DFT results

As measured, CdTe (phase not stated) has a bulk modulus of 44.5 GPa (4 K, adiabatic). Within GGA-PBE, cinnabar-type CdTe in P3₂21 is found to have a bulk modulus of 39 GPa.
Within SevenNet-l3i5 (machine-learned potential), CSi₂O₆ in C2 is found to have a bulk modulus of 72 GPa.